Simulation summary

Calculations on Cu2Si [P4/nmm] with DFT-PBEsol yield a cell volume per atom of 13 Å³ per atom.